Computed values

With r²SCAN-L, we obtain for CrN<sub>5</sub>Ti<sub>2</sub>Zr<sub>2</sub> in Cm, monoclinic (up-up-down spin configuration) a max. atomic spin moment m<sub>s</sub> of 2.361 μB.
With TM, we obtain for Ag2MnGaSe4 in Fmm2 a DOS within ~0.4 eV of E<sub>F</sub> of 0.329 states/eV per atom, a spin polarisation near the Fermi level of 74.35 % and a max. atomic spin moment m<sub>s</sub> of 3.937 μB.
With r2SCAN, we obtain for CrCu<sub>2</sub>Li<sub>2</sub>Te<sub>4</sub> in C2/m, monoclinic a ΔE<sub>f</sub> of -0.5 eV atom⁻¹.
With r2SCAN, we obtain for Cu2SnS2Te in Imm2 a bulk elastic modulus of 64 GPa.
Calculations on Yb4Sb2O in I4/mmm (on the lattice of Eu4Sb2O) with HSEsol (remark: 4f levels left out) yield a computed minimum direct band gap of 1.544 eV.
Calculations on Ti2IrPtNi2Al2 in P-4m2 with BLYP (remark: doubtful: it includes the strain energy of another functional's geometry) yield a ΔE<sub>f</sub> of -0.8 eV atom⁻¹.
Calculations on Al<sub>6</sub>MoNb in P4/mmm, tetragonal (-4.5% strain along the [001] axis, no transverse cell relaxation) with HSE06 yield a computed band gap E<sub>g</sub> of 0.0 eV.
With vdW-DF-cx, we obtain for NbW in Cmmm, orthorhombic an atomic volume of 17 A^3/atom.